Calculated properties

TiRu3O8 (C2/m), -3% uniaxial strain along [001], other dimensions held
functional: r²SCAN
mean nearest-neighbour distance: 1.917 Å
shortest O–X distance (X in the first shell): 1.915 Å
maximum first-shell bond length around oxygen: 1.993 Å

WMoO₆, two-dimensional structure, +3% equibiaxial in-plane strain
functional: PBE
mean nearest-neighbour distance: 1.824 Å
thickness between the outermost atoms: 6.282 Å
shortest W–X distance (X in the first shell): 1.689 Å
maximum first-shell bond length around tungsten: 1.982 Å

La3GdPt4Bi4 (P-43m), +1.5% uniaxial strain along [001], other dimensions held
functional: PBE
mean nearest-neighbour distance: 2.993 Å
shortest Gd–X distance (X in the first shell): 2.948 Å
maximum first-shell bond length around gadolinium: 2.948 Å

Sr2CaF6 (Immm), +3.6% biaxial strain in the (001) plane, other dimensions held
functional: PBEsol
mean nearest-neighbour distance: 2.445 Å
shortest F–X distance (X in the first shell): 2.402 Å
maximum first-shell bond length around fluorine: 3.090 Å

In₂GaAs₃ (Imm2, no. 44), lattice fixed to that of In₂GaSb₃
functional: PBE
mean nearest-neighbour distance: 2.746 Å
avg. NN distance at the As site (4 neighbors): 2.814 Å

HfZrN₂ (C2/m, no. 12), lattice fixed to that of HfTiN₂
functional: r²SCAN
mean nearest-neighbour distance: 2.173 Å
avg. NN distance at the Zr site (6 neighbors): 2.218 Å

KFeS₂ (C2, no. 5), lattice fixed to that of KFeSe₂
functional: PBEsol
mean nearest-neighbour distance: 2.500 Å
avg. NN distance at the S site (2 neighbors): 2.203 Å

TaWMo₂N₄ (P3m1, no. 156), ε = +1% along [0001], all other strain components zero
functional: PBEsol
mean nearest-neighbour distance: 2.181 Å
shortest Mo–X distance (X in the first shell): 2.163 Å
maximum first-shell bond length around molybdenum: 2.200 Å

GaAlN₂ (P3m1, no. 156), ε = +2% along [0001], all other strain components zero
functional: PBEsol
mean nearest-neighbour distance: 1.925 Å
shortest N–X distance (X in the first shell): 1.914 Å
maximum first-shell bond length around nitrogen: 1.985 Å

As2Se3, sheet, +0.8% biaxial strain in its plane
functional: PBEsol
mean nearest-neighbour distance: 2.402 Å
thickness between the outermost atoms: 2.929 Å
shortest Se–X distance (X in the first shell): 2.386 Å
maximum first-shell bond length around selenium: 2.468 Å

NbReS₄, two-dimensional structure, +2.4% equibiaxial in-plane strain
functional: PBEsol
mean nearest-neighbour distance: 2.404 Å
thickness between the outermost atoms: 3.137 Å
shortest Re–X distance (X in the first shell): 2.391 Å
maximum first-shell bond length around rhenium: 2.402 Å

SnSi₄ (R3m, no. 160), +1.5% (0001) biaxial strain, out-of-plane dimension fixed
functional: PBEsol
mean nearest-neighbour distance: 2.410 Å
shortest Sn–X distance (X in the first shell): 2.535 Å
maximum first-shell bond length around tin: 2.607 Å

Ga3B3N5As (P3m1), +1.5% biaxial strain in the (0001) plane, other dimensions held
functional: r²SCAN+rVV10
mean nearest-neighbour distance: 1.724 Å
shortest N–X distance (X in the first shell): 1.505 Å
maximum first-shell bond length around nitrogen: 1.732 Å

Hf2ZrTiO8 (Cm), -3% biaxial strain in the (010) plane, other dimensions held
functional: r²SCAN
mean nearest-neighbour distance: 1.962 Å
shortest Ti–X distance (X in the first shell): 1.878 Å
maximum first-shell bond length around titanium: 2.003 Å

NaLiTaNbO₆ (R3, no. 146), ε = +3.6% along [0001], all other strain components zero
functional: PBE
mean nearest-neighbour distance: 1.972 Å
shortest O–X distance (X in the first shell): 1.890 Å
maximum first-shell bond length around oxygen: 2.166 Å

GeSi₈C₃ (Cm, no. 8), ε = +2% along [001], all other strain components zero
functional: PBE
mean nearest-neighbour distance: 1.969 Å
shortest C–X distance (X in the first shell): 1.619 Å
maximum first-shell bond length around carbon: 2.018 Å